Computed values

4H-SiC(0001), with one OH on each top Si atom, ordered monolayer of the aminosilane C16H37NSi (O-H* + R-SiMe2(NMe2) → O-SiMe2R* + HNMe2, R = dodecyl), 2.44 molecules per square nanometre, with 1 in the computational cell | rev-vdW-DF2 (remark: this kind of calculation missed its lab check; on the hexagonally stacked one of this polytype's two terraces) | adlayer thickness from the outermost atom of the uncoated surface to that of the adsorbates, disregarding hydrogen: 9.7 angstrom